{"formula": "uncovered TiN(100) compared with amorphous HfO₂ having an OH density of 6.7 nm⁻²", "case": "initial uptake of tetrakis(dimethylamido)hafnium after the inhibitor (dimethylamino)trimethylsilane (100 Pa; a full layer wherever it stays), precursor at 10 Pa", "xc": "transition-state theory on optB88-vdW//r2SCAN+rVV10 (no better than guessing on published processes)", "remark": "r2SCAN+rVV10 missed its lab check on sticking probabilities; first steps on ideal surfaces, not a film's selectivity; one patch of a glass that a learned potential made; the limits are for a further step that takes 1 s or no time; this approach missed its lab check on selectivity; uptake on HfO2 is rough; uptake on TiN(100) may be too high", "lower limit of log10 of the uptake rate on TiN(100) over that on HfO2 (150 °C)": 1.2, "lower limit of log10 of the uptake rate on TiN(100) over that on HfO2 (250 °C)": 3.1, "upper limit of log10 of the uptake rate on TiN(100) over that on HfO2 (150 °C)": 14.2, "upper limit of log10 of the uptake rate on TiN(100) over that on HfO2 (250 °C)": 13.4}